harmonic transition-state theory on RPBE//rev-vdW-DF2 predicts that the reaction AlH(CH3)2* → Al(CH3)2* + H* on Al-terminated γ-TiAl(110) precovered with 3.7 CH3CH(CH3)O per nm² (slab area 1.37 × 10⁻¹⁴ cm² per cell) (remark: an adsorbed state may be short-lived; the layer rearranges into a higher form than its reference, and a lower one may exist; the search may have missed a lower arrangement of the layer; the barrier may be far too high, as the top wasn't joined to the reactant; no saddle, as the path falls straight to the products; further bonds break past the saddle) has a 200 °C forward rate constant, log10(k/s⁻¹) of 4.3, a 300 °C forward rate constant, log10(k/s⁻¹) of 5.8 and a 400 °C forward rate constant, log10(k/s⁻¹) of 6.8.
harmonic transition-state theory on r2SCAN+rVV10//rev-vdW-DF2 predicts that the dissociation of adsorbed NH2N into adsorbed NHN and H on Rh(100) (remark: the same calculation in rev-vdW-DF2 missed its lab check on barriers) has a 200 °C forward rate constant, log10(k/s⁻¹) of 5.6, a 300 °C forward rate constant, log10(k/s⁻¹) of 6.6, a 400 °C forward rate constant, log10(k/s⁻¹) of 7.4 and a log10(k_rev/s⁻¹) at 300 °C, per site at unit coverages of 0.2.
harmonic transition-state theory on rev-vdW-DF2 gives the reaction Ru(EtCp)(dmpd)* → Ru(EtCp)* + dmpd* on Ru(0001) precovered with 3.8 NH per nm² (1.59 nm² cell, dmpd: 2,4-dimethylpentadienyl) (remark: this method missed its lab check on clean surfaces' barriers; the barrier may be too high, as the path starts above the reactants' lowest state; the path may rise further; only an estimate, as no saddle converged; may be too fast, as any rise to the separated fragments isn't counted) a 200 °C forward rate constant, log10(k/s⁻¹) of -1.8, a 300 °C forward rate constant, log10(k/s⁻¹) of 0.7, a 400 °C forward rate constant, log10(k/s⁻¹) of 2.5 and a log10 of the unblocked reaction probability per gas-surface encounter at 300 °C (no blocking by the layer) of -9.3.
harmonic transition-state theory on r2SCAN+rVV10//rev-vdW-DF2 gives the reaction Ti(N(CH3)2)3(Cp)* → Ti(cyclo[CCHCHCHCH])(N(CH3)2)3* + H* on Si-terminated C54-TiSi2(111) precovered with 2.8 (Cp) per nm² (1.82 nm² cell) (remark: the same calculation in rev-vdW-DF2 missed its lab check on clean surfaces' barriers; may be too fast, as any rise to the separated fragments isn't counted) a 200 °C forward rate constant, log10(k/s⁻¹) of -7.9, a 300 °C forward rate constant, log10(k/s⁻¹) of -4.7, a 400 °C forward rate constant, log10(k/s⁻¹) of -2.5 and a log10 of the unblocked reaction probability per gas-surface encounter at 300 °C (no blocking by the layer) of -16.6.
harmonic transition-state theory on rev-vdW-DF2 predicts that the elementary step Mo(PF3)6* → Mo(PF3)5* + PF3* over Mo(110) in the presence of 6.8 preadsorbed NH species per nm² (slab area 1.75 × 10⁻¹⁴ cm² per cell) (remark: this method missed its lab check on clean surfaces' barriers; only an estimate, as no saddle converged; may be too fast, as any rise to the separated fragments isn't counted) has a 200 °C forward rate constant, log10(k/s⁻¹) of 2.0, a 300 °C forward rate constant, log10(k/s⁻¹) of 3.9, a 400 °C forward rate constant, log10(k/s⁻¹) of 5.2 and a log10 of the unblocked reaction probability per gas-surface encounter at 300 °C (no blocking by the layer) of -9.9.
harmonic transition-state theory on r2SCAN+rVV10//rev-vdW-DF2 predicts that the reaction Ir(EtCp)(cod)* → Ir(cyclo[CCH2CH2CHCHCH2CH2CH])(EtCp)* + H* on Ir(211) precovered with 7.7 O per nm² (1.82 nm² cell, cod: 1,5-cyclooctadiene) (remark: the same calculation in rev-vdW-DF2 missed its lab check on clean surfaces' barriers; the barrier may be too high, as the path starts above the reactants' lowest state; may be too fast, as any rise to the separated fragments isn't counted) has a 200 °C forward rate constant, log10(k/s⁻¹) of -4.8, a 300 °C forward rate constant, log10(k/s⁻¹) of -1.6 and a 400 °C forward rate constant, log10(k/s⁻¹) of 0.7.
harmonic transition-state theory on optB88-vdW//rev-vdW-DF2 predicts that the reaction Al(CH3)2Cl* → Al(CH3)2* + Cl* on Al-terminated D023-ZrAl3(110) (remark: the same calculation in rev-vdW-DF2 missed its lab check on barriers) has a 200 °C forward rate constant, log10(k/s⁻¹) of 11.5, a 300 °C forward rate constant, log10(k/s⁻¹) of 11.7, a 400 °C forward rate constant, log10(k/s⁻¹) of 11.9, a log10(k_rev/s⁻¹) at 300 °C, per site at unit coverages of 11.7 and a log10 of the reactive sticking coefficient at 300 °C of 0.0.
harmonic transition-state theory on rev-vdW-DF2 gives the reaction SiH3CH3* → CH3* + SiH3* on Si-terminated Mo3Si(110) precovered with 7.4 CH3 per nm² (1.35 nm² cell) (remark: this method missed its lab check on clean surfaces' barriers; the layer rearranges into a higher form than its reference, and a lower one may exist; the layer has a lower arrangement that the search missed) a 200 °C forward rate constant, log10(k/s⁻¹) of 3.4, a 300 °C forward rate constant, log10(k/s⁻¹) of 5.0 and a 400 °C forward rate constant, log10(k/s⁻¹) of 6.2.
harmonic transition-state theory on RPBE//rev-vdW-DF2 gives the reaction SiHCl3* → SiCl3* + H* on Si-terminated tetragonal MoSi2(112) precovered with 5.6 I per nm² (1.24 nm² cell) (remark: the surface itself rearranges; the barrier may be too high, as the path starts above the reactants' lowest state; the layer rearranges into a higher form than its reference, and a lower one may exist; the search may have missed a lower arrangement of the layer; may be too fast, as any rise to the separated fragments isn't counted; the reactant is unbound in this method, so this means little) a 200 °C forward rate constant, log10(k/s⁻¹) of -23.5, a 300 °C forward rate constant, log10(k/s⁻¹) of -17.2 and a 400 °C forward rate constant, log10(k/s⁻¹) of -12.8.
harmonic transition-state theory on RPBE//rev-vdW-DF2 gives surface decomposition of CH2CCH* to CH2CC* + H* on the Al termination of Ni2Al3(10-11) a 200 °C forward rate constant, log10(k/s⁻¹) of -2.3, a 300 °C forward rate constant, log10(k/s⁻¹) of 0.5, a 400 °C forward rate constant, log10(k/s⁻¹) of 2.4 and a log10(k_rev/s⁻¹) at 300 °C, per site at unit coverages of 3.9.
harmonic transition-state theory on optB88-vdW//rev-vdW-DF2 gives the reaction Ru(dmbd)(CO)3* → Ru(CH3C(CH2)C(CH2)CH2)(CO)3* + H* on Al-terminated RuAl(100) precovered with 1.9 CH3CH(CH2)CH3 per nm² (1.61 nm² cell, dmbd: 2,3-dimethylbutadiene) (remark: the same calculation in rev-vdW-DF2 missed its lab check on clean surfaces' barriers; DFT didn't follow the whole path; may be too fast, as any rise to the separated fragments isn't counted) a 200 °C forward rate constant, log10(k/s⁻¹) of -1.3, a 300 °C forward rate constant, log10(k/s⁻¹) of 1.0 and a 400 °C forward rate constant, log10(k/s⁻¹) of 2.6.
harmonic transition-state theory on RPBE//rev-vdW-DF2 gives adsorbed CuI splitting into Cu* and I* on the Al-terminated θ-CuAl2 (001) facet precovered with 6.8 CH3 per nm² (slab area 1.46 × 10⁻¹⁴ cm² per cell) (remark: the surface itself rearranges; the layer rearranges into a higher form than its reference, and a lower one may exist; no saddle, as the path falls straight to the products) a 200 °C forward rate constant, log10(k/s⁻¹) of 7.8, a 300 °C forward rate constant, log10(k/s⁻¹) of 8.6, a 400 °C forward rate constant, log10(k/s⁻¹) of 9.1 and a log10 of the unblocked reaction probability per gas-surface encounter at 300 °C (no blocking by the layer) of 0.0.